Simulation summary

## transition state of the gas-phase reaction HN(CH3)2 + Si(OH)(OSiH3)3 → H2O + Si(OSiH3)3(N(CH3)2), singlet path, step 1 of 2; second reactant: a molecular model of a lone silanol; surface modeled: silica
ωB97X-D3(BJ) results
absolute frequency of the imaginary mode: 162 cm^-1
Hirshfeld partial charge summed over the first reactant's atoms: 0.44 e